Simulation summary

amorphous SiO2 surface with an OH density of 4.1 nm⁻², inhibitor layer of trichloro(propyl)silane (bound by Si(nPr)Cl3 + H* → SiC3H7Cl2* + HCl), surface cell area 1.45 nm² by ωB97M-V//r2SCAN+rVV10 (remark: r2SCAN+rVV10 missed its lab check on layers' densities and losses; one patch of a glass that a learned potential made; the slab has a lower form; this layer may not form) => incremental reaction energy per molecule from 0 to 0.7 molecules per nm² -0.76 eV, incremental reaction energy per molecule from 0.7 to 1.4 molecules per nm² -0.63 eV, incremental reaction energy per molecule from 1.4 to 2.1 molecules per nm² -0.63 eV, incremental reaction energy per molecule from 2.1 to 2.8 molecules per nm² -0.45 eV, incremental reaction energy per molecule from 2.8 to 3.4 molecules per nm² -0.08 eV
clean (111) surface of copper, inhibitor layer of acetylacetone (enol) (bound by Hacac → C5H7O2* + ½ H2), surface cell area 1.48 nm² by RPBE//r2SCAN+rVV10 (remark: r2SCAN+rVV10 missed its lab check on layers' densities and losses) => incremental reaction energy per molecule from 0 to 0.7 molecules per nm² 1.12 eV, incremental reaction energy per molecule from 0.7 to 1.3 molecules per nm² 1.13 eV, incremental reaction energy per molecule from 1.3 to 2 molecules per nm² 1.14 eV, incremental reaction energy per molecule from 2 to 2.7 molecules per nm² 1.48 eV, incremental reaction energy per molecule from 2.7 to 3.4 molecules per nm² 2.69 eV
clean (110) surface of tungsten, inhibitor layer of ethanethiol (bound by EtSH → C2H5S* + ½ H2), surface cell area 1.48 nm² by optB88-vdW//r2SCAN+rVV10 (remark: r2SCAN+rVV10 missed its lab check on layers' densities and losses) => incremental reaction energy per molecule from 4.7 to 5.4 molecules per nm² -1.84 eV
amorphous HfO2 surface with an OH density of 6.7 nm⁻², inhibitor layer of butyltrihydroxysilane (bound by Si(nBu)(OH)3 + OH* → SiC4H11O3* + H2O), surface cell area 1.19 nm² by optB88-vdW//r2SCAN+rVV10 (remark: r2SCAN+rVV10 missed its lab check on layers' densities and losses; one patch of a glass that a learned potential made; sensitive to the site; some protons have moved) => incremental reaction energy per molecule from 0 to 0.8 molecules per nm² -1.45 eV, incremental reaction energy per molecule from 0.8 to 1.7 molecules per nm² -1.37 eV, incremental reaction energy per molecule from 1.7 to 2.5 molecules per nm² -1.04 eV, incremental reaction energy per molecule from 2.5 to 3.3 molecules per nm² -1.06 eV, incremental reaction energy per molecule from 3.3 to 4.2 molecules per nm² -0.66 eV, incremental reaction energy per molecule from 4.2 to 5 molecules per nm² -0.11 eV
pristine (110) facet of Mo, ordered monolayer of the phosphonic acid C11H23O3P (R-PO(OH)2 → RPO3H* + ½ H2, R = undec-10-enyl) by BEEF-vdW on rev-vdW-DF2 geometries (remark: not checked against measurements; a small difference, which magnifies errors) => differential reaction energy per molecule from 3.58 to 4.09 molecules/nm² (negative = favorable) -3.2 eV, differential reaction energy per molecule from 4.09 to 4.77 molecules/nm² (negative = favorable) -3.4 eV
β-Si3N4(0001) with 6.0 OH and 6.0 NH per nm², ordered monolayer of the silanetriol C2H8O3Si (O-H* + R-Si(OH)3 → O-Si(OH)2R* + H2O, R = ethyl) by BEEF-vdW on rev-vdW-DF2 geometries (remark: not checked against measurements; the silanes aren't cross-linked; a small difference, which magnifies errors) => differential reaction energy per molecule from 2.00 to 4.00 molecules/nm² (negative = favorable) -0.1 eV
bare α-Al2O3(0001), ordered monolayer of the carboxylic acid C13H26O2 (R-COOH → RCOO* + H*, R = dodecyl, H* on a surface anion) by r2SCAN+rVV10 on rev-vdW-DF2 geometries (remark: not checked against measurements; a small difference, which magnifies errors) => differential reaction energy per molecule from 2.56 to 3.41 molecules/nm² (negative = favorable) -3.8 eV, differential reaction energy per molecule from 3.41 to 5.11 molecules/nm² (negative = favorable) -2.9 eV
(0001) face of ruthenium with atomic oxygen adsorbed in one of every four hcp hollows (2×2 periodicity), inhibitor layer of aniline (bound by aniline → C6H6N* + ½ H2), surface cell area 1.76 nm² by RPBE//r2SCAN+rVV10 (remark: r2SCAN+rVV10 missed its lab check on layers' densities and losses) => incremental reaction energy per molecule from 0 to 0.6 molecules per nm² 0.44 eV, incremental reaction energy per molecule from 0.6 to 1.1 molecules per nm² 0.53 eV, incremental reaction energy per molecule from 1.1 to 1.7 molecules per nm² 0.60 eV, incremental reaction energy per molecule from 1.7 to 2.3 molecules per nm² 0.80 eV, incremental reaction energy per molecule from 2.3 to 2.8 molecules per nm² 0.82 eV, incremental reaction energy per molecule from 2.8 to 3.4 molecules per nm² 0.23 eV